First-principles data

(100) ordered Mg$_{0.2}$Hg$_{0.8}$Se$_{0.2}$Te$_{0.8}$ surface [Imm2, orthorhombic], 9.1 Å thick film by LDA -> electron affinity χ 4.5 eV
(11$\bar{2}$0) GaFeCsF$_6$ surface [P312, trigonal], 5.4 Å thick film by LDA -> electron affinity χ 3.0 eV
GaSF [Pnnm], sheet, 4 layers by r2SCAN+D3(BJ) -> electron affinity χ 4.8 eV
(110) Nb$_2$Ba$_2$O$_7$ surface [C2/m, monoclinic], 12.4 Å thick film by HISS+SOC -> electron affinity χ 1.5 eV
(001) RuCs$_4$O$_4$ surface [I4/m, tetragonal], 5.9 Å thick film by BEEF-vdW (remark: not the ground state; doubtful: the result may have an error that comes from the set-up or the analysis) -> electron affinity χ 1.8 eV
ScBiSb2Se6 [Cm], sheet, 2 layers by r2SCAN+rVV10 (remark: doubtful) -> electron affinity χ 4.4 eV
Si2Se, sheet by HSE06 -> electron affinity χ 4.5 eV
(110) GaInNAs surface [Pmc2$_1$, orthorhombic], 16.4 Å thick film by N12 -> electron affinity χ 4.4 eV